DFT results

DFT-r2SCAN predicts that the Σ5 (310)[001] symmetric tilt coincidence-site-lattice boundary in CsCl-type RhAl with Co occupying the Rh site (Rh-site substitution, d = 1.3 Å from the GB plane, GB area per solute 0.84 nm²) (remark: not checked against measurements) has a segregation energy from a substitutional site in bulk RhAl (negative if bound) of -0.14 eV.